Calculated properties

## adsorbate-free rutile-type SnO₂(110), ordered monolayer of the amine C18H39N (R-NH2 → RNH2*, R = octadecyl), 4.66 molecules/nm², 2 per cell
rev-vdW-DF2 results
remark: not checked against measurements; sensitive to the slab's thickness; not every molecule is bonded to the surface
grafting energy per molecule from the vapour onto the ungrafted surface (favourable when negative): -2.68 eV
ΔE_rxn per unit area (vs uncoated surface + gas, negative if exothermic): -12.5 eV/nm²

## pristine Mo(110), C atom (bonded to H and 2 C, and to 3 Mo of the surface; one of 2 alike) of intact adsorbed NiCp2, θ = 0.89 nm⁻²
r2SCAN+rVV10 results
remark: partly dissociated, with a bond stretched by over 18%; at best metastable, as a reacted form is lower
interatomic distance between bonded C and H atoms: 1.10 Å
shortest C–C bond length: 1.47 Å
maximum C–C bond length: 1.51 Å
min. C-Mo bond length (to surface): 2.49 Å
longest C–Mo bond length to the surface: 2.56 Å
height above the topmost non-hydrogen atom of the adsorbate-free surface: 1.9 Å

## Hf(CH₃O)₃(HCHO) + HBr abstraction channel of the gas-phase Br + Hf(CH₃O)₄ reaction
ωB97X-D3(BJ) results
Hirshfeld stockholder charge on the first product's hafnium atom: 0.89 e
r(Br–H) for the bond formed in the second product: 1.42 Å
MBO(Br–H) for the new bond in the second product: 0.99
charge on the bromine centre in the second product by Hirshfeld partitioning: -0.10 e

## monoclinic hafnium oxide, H–La complex (Hᵢ–La_{Hf}), defect charge of 0
r2SCAN results
remark: such values missed their lab check, which had only other elements; the frozen core may make Hf's shifts 10 to 20% too large
Hf 4f XPS binding energy shift from the pristine host (initial-state approximation, one atom 2.6 Å away from the defect center): 0.08 eV
Hf 4f XPS binding energy shift from the pristine host (initial-state approximation, one atom 2.9 Å away from the defect center): 0.20 eV
Hf 4f XPS binding energy shift from the pristine host (initial-state approximation, one atom 3.2 Å away from the defect center): -0.04 eV
Hf 4f XPS binding energy shift from the pristine host (initial-state approximation, one atom 4.1 Å away from the defect center): -0.06 eV

## gas-phase dissociative electron attachment e⁻ + Co(MeCp)(C4H6) → Co(C4H6)⁻ + MeCp, ligand: butadiene
B2GP-PLYP-D3(BJ)//ωB97X-D3(BJ) results
remark: not checked against measurements; the double hybrid and the other functionals disagree; a ground state's spin is unsure
0 K thermochemical threshold energy: 5.02 eV

## the reaction SiH3OCH(CH2N(CH3)2)(CH3)* → SiH2OCH(CH2N(CH3)2)(CH3)* + H* on Ni(111)
harmonic transition-state theory on RPBE//rev-vdW-DF2 results
remark: the path may rise further; it probably has a faster way to split; only an estimate, as no saddle converged; the reactant is unbound in this method, so this means little
lg(k_fwd/s⁻¹) at 200 °C: 6.6
lg(k_fwd/s⁻¹) at 300 °C: 7.6
lg(k_fwd/s⁻¹) at 400 °C: 8.2

## cobalt aluminide (Pm3̄m, no. 221), under [100] uniaxial tensile stress
r2SCAN results
remark: run without spin, though a magnetic state lies lower at the highest stress; past the first instability in r2SCAN
min. phonon freq. (27.5% tensile strain, small-supercell q-points, excl. Γ acoustic modes, imaginary if < 0): -0.97 THz
min. phonon freq. (30% tensile strain, small-supercell q-points, excl. Γ acoustic modes, imaginary if < 0): -1.61 THz
min. phonon freq. (35% tensile strain, small-supercell q-points, excl. Γ acoustic modes, imaginary if < 0): -2.42 THz
min. phonon freq. (55% tensile strain, small-supercell q-points, excl. Γ acoustic modes, imaginary if < 0): -5.28 THz

## gallium antimonide (F4̄3m, no. 216), knocked-on gallium atom, 11.9 eV transferred to an atom coordinated to 4 Sb, single event, 144 atoms per cell, 0 K, initial momentum along [1 1 0.17], 28° off the direction to a bonded atom, Ga lying 4.3 Å downrange at a lateral offset of 0.5 Å
r2SCAN molecular dynamics results
PKA kinetic energy at t = 57.33 fs: 4.24 eV
PKA kinetic energy at t = 89.05 fs: 2.92 eV
PKA kinetic energy at t = 132.29 fs: 0.59 eV
PKA kinetic energy at t = 199.79 fs: 0.21 eV
PKA kinetic energy at t = 289.79 fs: 0.30 eV
PKA kinetic energy at t = 439.79 fs: 0.00 eV

## wz-Zn₀.₆₇Mg₀.₃₃O alloyed with Se at an anion fraction of 8.33%, zero external stress, single Zn₃₂Mg₁₆O₄₄Se₄ SQS cell, concerted ferroelectric switching via layered hexagonal geometry
r2SCAN+rVV10 results
remark: not checked against measurements
activation barrier for ferroelectric switching: 107.1 meV per formula unit
energy of the polarization-reversed state with respect to the starting state, for a fixed dopant arrangement: 7.3 meV per formula unit
switched charge density along c divided by two (P_s): 78.8 μC/cm2

## a single In adatom on bare tetragonal W2N(001), of the β-Mo2N type
rev-vdW-DF2 results
remark: the surface is metastable, as it has a lower form
minimum adatom–N distance at the TS of the lowest-barrier hop: 2.59 Å
vertical distance above the clean surface's outermost atom at the saddle of the minimum-barrier hop: 2.15 Å
Bader charge at the saddle point of the lowest-barrier hop: 0.18 e
magnitude of the adatom's Hirshfeld spin moment at the transition state of the lowest-barrier hop: 0.00 Bohr magnetons

## rhodium aluminide (Pm3̄m, no. 221), under (110)[11̄1] shear, all other stress components relaxed
r2SCAN results
Rh–Rh distance for the most elongated Rh–Rh neighbor pair under 17.5% shear strain: 3.297 Å
Rh–Rh distance for the most elongated Rh–Rh neighbor pair under 21% shear strain: 3.360 Å
Rh–Rh distance for the most elongated Rh–Rh neighbor pair under 24.5% shear strain: 3.420 Å
Rh–Rh distance for the most elongated Rh–Rh neighbor pair under 28% shear strain: 3.477 Å
Rh–Rh distance for the most elongated Rh–Rh neighbor pair under 31.5% shear strain: 3.531 Å

## Ir thermal ALD (Ir(MeCp)(CHD)/purge/O₃/purge/H₂/purge) on Ir(211), doses: 10 Pa for 2 s then 100 Pa for 10 s then 100 Pa for 10 s, with 5 s purges, chd: 1,3-cyclohexadiene
a mean-field microkinetic model on optB88-vdW//rev-vdW-DF2 (worse than guessing on published processes) results
remark: this model missed its lab check; every site acts as a step edge in the model; the precursor already loosens a ligand as it lands; the model has no sink for the precursor's carbon, so any that stays limits growth; unlimited, CVD-like growth from an endless supply of gas, with solid C favoured; the outcome rests on a by-product's vapour pressure, which is very unsure
net Ir deposition per ALD cycle at 400 °C: 47 atoms/nm²

## zirconia (P4₂/nmc, no. 137), Be-for-Zr substitution (BeZr)
DD-RSH-CAM results
max. stable charge state q: 4 e
q_min (lowest stable charge state): -2 e

## polar Pca2₁ phase of ZrO₂ with 6.25 cat.% La and compensating vacancies on 1.56% of O sites, +3% biaxial strain relative to the polar phase's (111) plane, lowest-energy orientation for this phase, one Zr₃₀La₂O₆₃ SQS cell
r2SCAN+rVV10 results
remark: not checked against measurements
short lattice constant of the pseudocubic cell: 5.151 Å
intermediate pseudocubic lattice parameter: 5.217 Å
largest of the three pseudocubic cell lengths: 5.303 Å

## NiSi2 (Fm-3m), Sb migration by the vacancy mechanism, on Si's site, paired with a vacancy of Si, rich limits set by the pure elements or spontaneous vacancies, ignoring other compounds
PBEsol on r2SCAN geometries results
remark: the same calculation in r2SCAN missed its lab check; an upper bound; diffusion in real samples may be far faster
activation energy of diffusion with equilibrium vacancies, Ni-rich: 0.74 eV
activation energy of diffusion with equilibrium vacancies, Si-rich: 1.41 eV

## diniobium nitride (P3̄1m, no. 162), Cd diffusion by exchange with a vacancy, substitutional on the Nb site, paired with V_Nb
r2SCAN results
remark: this method missed its lab check
activation energy of diffusion at a fixed vacancy concentration: 3.06 eV

## lone scandium atom on a free-standing one-layer 1H-MoSe₂ membrane with one vacant Se column (two Se atoms missing)
rev-vdW-DF2 on r2SCAN+rVV10 geometries results
remark: the same calculation in r2SCAN+rVV10 missed its lab check
binding energy at the most stable site, relative to the free atom (positive = bound): 4.46 eV
transition-state energy for penetration relative to the free atom: -2.20 eV
energy at the most stable site relative to an adatom on the pristine sheet: -2.57 eV
saddle-point energy for permeation through the sheet, relative to an adatom on the pristine sheet: -0.31 eV

## surface reaction CH₃C(CH)C(CH₂)CH₃_ads → CH₃C(CH)C(CH)CH₃_ads + H_ads on RuAl(110), Al/Ru termination
r2SCAN+rVV10//rev-vdW-DF2 results
remark: not checked against measurements; the slab's lower magnetic state isn't used
energy of reaction with all species adsorbed separately: -0.26 eV

## amorphous Ga-Zn-O with Ga:Zn = 1:1, O atom (neighbours Ga at 1.88 Å (which has 5 O), Zn at 1.96 Å (5 O), Zn at 2.00 Å (4 O), Zn at 2.13 Å (5 O)), no defects, quench #3, broadening = 1 eV, energy calibrated to expt. ZnO peak
LAK with a full core hole on r2SCAN geometries results
remark: such values missed their lab check; a learned potential made the glass
O K-edge XANES onset energy at σ = 0.25 Mb: 532.29 eV
center of mass of the O K-edge XAS spectrum between 528 and 548 eV: 538.92 eV
oxygen K-edge absorption peak energy (1st of 2 peaks): 534.4 eV
absorption peak position E_peak at the O K edge (peak 2 of 2): 540.0 eV

## reaction of NH₃ with SiF₃–OSiH₃ (model compound for SiO₂) that cleaves the Si–O linkage in aqueous solution, 1 M etchant, 3 more waters treated explicitly, associative channel, distinct from the lowest-lying path found
PBE0-D3(BJ)/SMD//B3LYP-D4 results
remark: this method missed its lab check; rough, as a constrained structure stands in for a saddle
effective activation Gibbs energy at 25 °C (maximum rise above the lowest preceding minimum, reactants included): 45.4 kJ mol⁻¹

## (101)-oriented α-cristobalite SiO₂ with 4.9 × 10¹⁴ surface NH₂ groups/cm², C atom (in C4H10AlO; bonded to 3 H and C; one of 2 alike) of the adsorbed product of the step N-H* + AlMe2(OiPr) → N-AlMe(OiPr)* + CH4, θ = 0.61 nm⁻²
PBEsol ΔSCF on r2SCAN+rVV10 geometries results
remark: not checked against measurements; one of several forms of this termination; the surface is metastable, as it has a lower form; the product may have lower forms
C 1s binding energy shift relative to C bonded to 3 H and C in gas-phase AlMe2(OiPr): -1.68 eV

## non-defective Hf–O bond near the amorphous HfO₂/1L-MoS₂ interface, 1.6 Å into the amorphous HfO2 from interface 1, total charge 0, reaction: Hf-O + H2 → Hf-H + H-O
RPBE + transition-state theory with a kT/h prefactor results
remark: one path at one site in one model; not checked against measurements
log10 of the ZPE-corrected forward rate constant in s⁻¹ at 125 °C: 6.8
log10 of the ZPE-corrected forward rate constant in s⁻¹ at 400 °C: 9.6

## pristine Pt(111), ordered monolayer of the carboxylic acid C19H38O2 (R-COOH → RCOO* + ½ H2, R = octadecyl), 4.28 molecules/nm², 2 per cell
optB88-vdW on rev-vdW-DF2 geometries results
remark: this kind of calculation missed its lab check; such changes were mostly too negative; noisy by about 0.05 eV
work function shift ΔΦ on coating: -1.94 eV

## PtSSe (S-Pt-Se from the bottom) on HfS₂ bilayer as its top layer slides from the AbC AbC into the AbC BcA stacking, stacking sequence read from the bottom up, capital letters denote anions, lattice-matched by strain
LDA results
remark: not checked against measurements; the LDA lacks long-range dispersion
AbC AbC-stacked interlayer binding energy: 14.24 meV Å⁻²

## Ge(100)-(2×1), with one H on each dimer atom, recoil ejection of GeH from the surface, kick 25° from the outward normal at a random open azimuth to the group GeH as a whole, which has 3 Ge-Ge bonds to the surface and whose Ge lies 1.45 Å below the highest atom, 1.28 nm² cell at 0 K, one trajectory after a recoil of 7.703 eV
r2SCAN molecular dynamics results
net spin moment inside the atomic spheres of the GeH at 13.2 fs: 0.00 Bohr magnetons
net spin moment inside the atomic spheres of the GeH at 28.33 fs: 0.00 Bohr magnetons
net spin moment inside the atomic spheres of the GeH at 45.68 fs: 0.08 Bohr magnetons
net spin moment inside the atomic spheres of the GeH at 69.37 fs: 0.16 Bohr magnetons
net spin moment inside the atomic spheres of the GeH at 99.1 fs: 0.34 Bohr magnetons
net spin moment inside the atomic spheres of the GeH at 134.16 fs: 0.32 Bohr magnetons

## SiH₂Cl₂ adsorbed on the amorphous Ta₂O₅ surface carrying 4.7 OH per square nanometre, intact molecule, surface coverage 0.79 nm^-2
r2SCAN+rVV10 results
remark: not checked against measurements; one small patch, and a learned potential made the glass; the surface is metastable, as it has a lower form; at best metastable, as a reacted form is lower in r2SCAN+rVV10
adsorption energy, defined as E(adsorbate/surface) − E(surface) − E(free adsorbate): -0.95 eV

## amorphous ZrSiO4, one H2O molecule, at one cell's lowest site, centred 2.39 Å from the nearest atom of the undisturbed glass, closest contact H to O 2.00 Å
rev-vdW-DF2 on r2SCAN+rVV10 geometries results
remark: not checked against measurements; a learned potential made the glass; bonds of the glass change; for the intact gas, which may also react with the glass
incorporation energy E_inc (free-gas reference, negative means bound): -1.04 eV

## cubic gallium arsenide, vacancy–Sn complex (VGa–SnGa), charge -1, spin 1/2, about C1 symmetry, nucleus: As with 3 Ga at 2.42 to 2.45 Å, 3.65 Å from the atom with the most spin
HSE06 results
remark: probably depends on the cell's size; sensitive to the k-mesh; the isotropic part lacks core polarization; in a test radical the isotropic part was over 25% off the all-electron value
⁷⁵As isotropic hyperfine coupling constant a_iso: 116 MHz
axial hyperfine interaction parameter b for ⁷⁵As (where A∥ = a + 2b): 17.6 MHz

## PtAl2 (Fm-3m), interstitial O, having pushed one Pt off its site
r2SCAN results
remark: not checked against measurements; a lower pair with a displaced host atom isn't counted
formation energy relative to the most stable O site in the extreme Pt-rich limit, where a native defect has zero formation energy: 0.00 eV
formation energy relative to the most stable O site in the extreme Al-rich limit, where a native defect has zero formation energy: 0.99 eV
formation energy above that of the most favorable O site, for chemical potentials at the middle of their allowed range: 0.25 eV

## adsorbed CH₃C(C)NH₂ on Co/Si-terminated CoSi₂(110)
r2SCAN+rVV10//rev-vdW-DF2 results
remark: the same calculation in rev-vdW-DF2 missed its lab check
E_f [CH₄(g)/NH₃(g)/H₂(g) reference]: 3.15 eV

## hydroxylated α-Al2O3(0001), with 15.3 bridging OH per nm², surface O atom (bonded to H and 2 Al, and to La of the adsorbate; donating 2 H bonds to O; 0.1 Å above the adsorbate-free surface's top heavy atom) beside intact adsorbed LaCp3, coverage 0.73 per nm²
PBEsol ΔSCF on r2SCAN+rVV10 geometries results
remark: its lab check passed, but had no case like this
O 1s BE (vs. E_vac of the adsorbate-free surface, one-point calibration to experiment): 535.49 eV
E_B(O 1s) − E_B(substrate O 1s): 1.15 eV

## N dangling bond (backed by two Si) near the interface of Si3N4 on GaN(1-100), 3.4 Å into the amorphous Si3N4 from interface 2, total charge 0, reaction: N• + H2 → N-H + H
LC-ωPBE results
remark: one path at one site in one model; the released atom ends up bonded, not free; more than one step, with one saddle converged; not checked against measurements
transition-state energy relative to the isolated neutral dangling bond and gas-phase H₂: 0.70 eV